DFT results

formula  system  theory  remark  thermochemical threshold energy at 0 K [eV]
gas-phase ion-pair formation e⁻ + Si(OMe)3(O2CH) → Si(OMe)3⁺ + O2CH⁻ + e⁻  -  B2GP-PLYP-D3(BJ)//ωB97X-D3(BJ)  not checked against measurements  7.99
the gas-phase dissociative electron attachment e⁻ + BHCl → BH⁻ + Cl  -  ωB97M-V//ωB97X-D3(BJ)  not checked against measurements  4.26
gas-phase electron-impact dissociative ionization e + GeClBr3 → GeBr3⁺ + Cl + 2e  -  B2GP-PLYP-D3(BJ)//ωB97X-D3(BJ)  not checked against measurements  11.68
InF2⁻ formation by electron attachment to gas-phase InF2Cl with loss of a neutral chlorine atom  -  r²SCAN-D4//ωB97X-D3(BJ)  not checked against measurements  0.50
gas-phase negative ion formation via e⁻ + TeO2F2 → TeOF2 + O⁻  -  ωB97M-V//ωB97X-D3(BJ)  not checked against measurements; unsure, as CCSD(T) disagrees  0.26
the gas-phase ion-pair formation e⁻ + Pd(allyl)H → Pd(allyl)⁺ + H⁻ + e⁻  -  r²SCAN-D4//ωB97X-D3(BJ)  not checked against measurements  8.54
gas-phase ion-pair formation e⁻ + WOCl4(OMe2) → WOCl4⁻ + Me2O⁺ + e⁻  -  PBE0-D3(BJ)//ωB97X-D3(BJ)  not checked against measurements  6.67
gas-phase ion-pair formation e⁻ + GeMe3(CH2Ph) → GeMe3⁺ + CH2Ph⁻ + e⁻  -  B2GP-PLYP-D3(BJ)//ωB97X-D3(BJ)  not checked against measurements  8.43
gas-phase dissociative ionization e⁻ + BMe3(NCMe) → BMe2(NCMe) + CH3⁺ + 2 e⁻  NCMe: acetonitrile  PBE0-D3(BJ)//ωB97X-D3(BJ)  not checked against measurements  12.44
IrO2⁻ formation by electron attachment to gas-phase IrO3 with loss of a neutral oxygen atom  -  PBE0-D3(BJ)//ωB97X-D3(BJ)  not checked against measurements  0.93
gas-phase Si(NCO)2⁺ production via e⁻ + Si(NCO)3 → Si(NCO)2⁺ + NCO + 2e⁻  -  PBE0-D3(BJ)//ωB97X-D3(BJ)  not checked against measurements  12.39
gas-phase dissociative ionization e⁻ + InF3(py) → InF3 + pyridine⁺ + 2 e⁻  py: pyridine  r²SCAN-D4//ωB97X-D3(BJ)  not checked against measurements  10.42
Ga(OH) + F⁺ + 2e⁻ channel in the electron ionization of gas-phase GaF(OH)  -  ωB97M-V//ωB97X-D3(BJ)  not checked against measurements  20.55
HfS + S⁺ + 2e⁻ channel in the electron ionization of gas-phase HfS2  -  PBE0-D3(BJ)//ωB97X-D3(BJ)  not checked against measurements  15.12
the gas-phase dissociative ionization e⁻ + SiHMeCl → SiMeCl + H⁺ + 2 e⁻  -  r²SCAN-D4//ωB97X-D3(BJ)  not checked against measurements  16.27
gas-phase dissociative electron attachment e⁻ + Al(OiPr) → Al⁻ + OiPr  -  CCSD(T)//ωB97X-D3(BJ)  not checked against measurements  4.73